DFT results

Task: estimate the r2SCAN on r2SCAN+rVV10 geometries result for a surface Zn atom (bonded to 4 O, and to O of the adsorbate; 1.3 Å below the adsorbate-free surface's top heavy atom) beside reacted hexafluoroacetylacetone (enol) (split into C5HF6O2 (on Zn) and H (on O)) on wurtzite ZnO(10-10) hydroxylated to 3.0 terminal and 3.0 bridging OH plus 3.0 adsorbed H2O per nm² (adsorbate coverage of 0.75 per nm²) (remark: other products may be lower).
Answer: ground-state Bader charge of Zn 1.39 e and final-state Bader charge of Zn, including the core-hole charge 1.99 e

Q: What does DFT (r2SCAN) give for a nearest-neighbor V_Zn–V_Se pair in sphalerite ZnSe (charge 0, atom: Zn with 4 Se at 2.40 to 2.49 Å, 3.9 Å from the defect)?
A: The ground-state Bader charge of Zn is 0.79 e and the Δq_Bader(Zn) relative to the pristine bulk is -0.01 e.